Simulation summary

LDA run on MoWV2 (Fm-3m, #225), at 3 GPa finished: DOS within ~0.2 eV of EF = 0.642 states/eV per atom, avg. Fermi velocity vF = 6.872 10⁵ m/s
PBEsol run on RuGe2 (Pnnm, #58), on the lattice of PtGe2 finished: DOS within ~0.2 eV of EF = 0.137 states/eV per atom
BLYP run on Na3Pd (I4/mmm) finished: DOS within ~0.2 eV of EF = 0.363 states/eV per atom, avg. Fermi velocity vF = 6.398 10⁵ m/s
r2SCAN run on RhNb3 (Pm-3n, #223), -0.75% biaxial strain in the (001) plane finished: DOS within ~0.2 eV of EF = 0.665 states/eV per atom, strain energy per atom = 2.707 meV/atom, average in-plane normal stress (+ tensile, − compressive) = -3.414 GPa
PBEsol+SOC run on Lu3C (Immm) finished: DOS within ~0.2 eV of EF = 1.093 states/eV per atom
SOGGA run on ZnAgNi2 (P4/mmm, #123), at 6 GPa finished: DOS within ~0.2 eV of EF = 0.416 states/eV per atom, avg. Fermi velocity vF = 4.970 10⁵ m/s
PBEsol run on ZrY3 (Pmm2, #25) finished: DOS within ~0.2 eV of EF = 1.694 states/eV per atom, avg. Fermi velocity vF = 2.167 10⁵ m/s, orientationally averaged unscreened plasma frequency = 3.470 eV, product of resistivity and electron mean free path, averaged over directions = 12.54 10⁻¹⁶ Ω m²
LDA run on CoRu2 (P-62m, #189) finished: DOS within ~0.2 eV of EF = 1.142 states/eV per atom